Computed values

| formula | symmetry | case | method | remark | result | experiment |
|---|---|---|---|---|---|---|
| cubic Ca3ZnO (110) | Pm-3m, #221 | - | r²SCAN | - | electron work function 2.66 eV | - |
| Zr3SnO8 | I-42m | - | HSE06 | - | E_form -3.06 eV atom⁻¹ | - |
| orthorhombic ScInTe3 | Cmc21, #36 | - | perturbation theory (r2SCAN) | - | ε∞ used in AMSET 9.7 | - |
| orthorhombic ordered MgSe0.75S0.25 | Pmm2, #25 | - | r2SCAN+rVV10 | - | net magnetization 0.00 Bohr magnetons per atom | - |
| Mg2SnSiN4 | Pmn21 | - | HSE06 with spin-orbit coupling | - | m*_DOS,e (n side) 0.30 m_0; calculated Eg^dir − Eg 0.00 eV | - |
| beta-niobium subnitride | P-31m, #162 | - | r2SCAN, with independent particles | - | k_film(365 nm) 2.90; n (film, λ = 365 nm) 2.89 | - |
| HfSiO4 | I41/amd | - | HSE06 | - | calculated smallest direct band-gap energy Eg,dir 7.68 eV; calculated fundamental gap including spin–orbit effects 7.28 eV | HfSiO4 (amorphous): band gap = 6.0 eV |
| tetragonal V2Al | I4/mmm, #139 | - | r²SCAN | - | calculated energy band gap 0.00 eV | - |
| Mg4ZnSe5 | R3m | - | HSE06 | - | atomic volume 25.7 Å^3/atom | - |
| YCu4Zn4Ga4 | I4/mmm | - | r²SCAN | - | atomic volume 14.5 Å^3/atom | - |
| Sc2Ni4Ga3 | Cmce | (011) surface, no spin | r²SCAN | - | surface energy per unit area 1.66 J/m^2 | - |
| TbNiGa | Pnma | - | anisotropic Eliashberg theory in r2SCAN | - | r2SCAN superconducting critical temperature from the anisotropic Eliashberg equations 1.4 K | - |
| rhombohedral CaAl2As2O7 | R32, #155 | - | HSE06 | without LO-TO splitting | ω_max(Γ) 1044 1/cm | - |
| Al3BN4 | Cm | - | HSE06 | - | calculated smallest direct band-gap energy Eg,dir 5.29 eV | - |
| Ni3Rh5 | Cmmm | - | r²SCAN | - | shear modulus 115 GPa; Young modulus 297 GPa | - |
| monoclinic ScSbS3 | P21/m, #11 | - | derived from AMSET without the carriers' screening of phonons (r2SCAN's bands fitted to HSE06's, with spin-orbit coupling), and from the phonons' Boltzmann equation (r2SCAN+rVV10) | - | figure of merit zT at 900 K and optimal hole doping, with κl scaled from its 300 K value 0.276 | - |
| monoclinic CoOsS4 | P21/c, #14 | - | r²SCAN | - | maximum local magnetic moment 1.18 Bohr magnetons; μ0M 0.13 T; spin polarization ratio at the Fermi energy (absolute value) 97 %; E(lowest non-FM order) − E(FM) 29 meV per magnetic atom | - |
| triclinic CsP3O8 | P-1, #2 | - | r²SCAN | - | E_form -2.23 eV atom⁻¹ | - |
| cubic RhIrIn2 (210) | Fm-3m, #225 | - | r²SCAN | - | electron work function 4.44 eV | - |
| CrB-type molybdenum monoboride (010) | - | - | r²SCAN | - | electron work function 4.60 eV | - |
| orthorhombic HoCoSi2 (151) | Cmcm, #63 | non-spin-polarized | r²SCAN | - | surface energy per unit area 1.73 J/m^2 | - |
| monoclinic MoOBr3 (molybdenum(V) oxybromide) | P21/c, #14 | - | r2SCAN+U+rVV10 | - | E_form -0.96 eV atom⁻¹ | MoOBr3 (phase not stated): formation enthalpy = -464 kJ/mol |
| hexagonal Gd3ZnAlS7 | P63, #173 | - | HSE06 | - | calculated smallest direct band-gap energy Eg,dir 3.31 eV | - |
| spinel cadmium aluminum sulfide | - | - | Boltzmann equation in r2SCAN | - | fraction of the phonon thermal conductivity carried by interband tunneling at 300 K (r2SCAN BTE) 7.00 %; max-to-min anisotropy ratio of the phonon thermal conductivity at 300 K from r²SCAN BTE calculations 1.00; smallest eigenvalue of the κL tensor at 300 K (r2SCAN-BTE) 7.29 W/mK; r2SCAN Boltzmann-equation mean phonon linewidth relative to frequency at 300 K 1.80 %; mean κ_lat at T = 300 K obtained by solving the phonon Boltzmann equation with r2SCAN force constants 7.29 W/mK; direction-averaged κL (r2SCAN, 300 K, 20 nm grains) 2.75 W/mK | - |
| HgCd2Te3 | Cmc21 | - | r2SCAN+rVV10 | - | shear modulus 13 GPa; Young modulus 35 GPa | - |
| monoclinic GaSb3O6 (010) | Cc, #9 | - | r²SCAN | - | surface energy per unit area 0.16 J/m^2 | - |
| hexagonal Sc3FeAl3Ge2 | P-62m, #189 | - | r²SCAN | - | shear modulus 83 GPa; Young modulus 197 GPa | - |
| wurtz-stannite Ag2CdSiS4 | - | - | r2SCAN+rVV10 | - | density 4.60 g/cc; formation energy ΔEcp relative to the most competing phases -7 meV atom⁻¹; energy of cohesion 3.66 eV atom⁻¹ | - |
| tetragonal ordered ZnSn0.5Ge0.5As2 | I-4, #82 | - | r²SCAN | - | shear modulus 39 GPa; Young modulus 98 GPa | - |
| orthorhombic CaSn2O3 | Pnma, #62 | - | HSE06 | - | calculated smallest direct band-gap energy Eg,dir 2.46 eV; calculated fundamental gap including spin–orbit effects 2.42 eV; density 4.75 g/cc; formation energy ΔEcp relative to the most competing phases 93 meV atom⁻¹ | - |
| orthorhombic Y2NiGaSn5 | Amm2, #38 | - | r²SCAN | - | atomic volume 23.8 Å^3/atom | - |
| monoclinic SiC4N4H10 | P21, #4 | - | r²SCAN | - | calculated energy band gap 5.57 eV | - |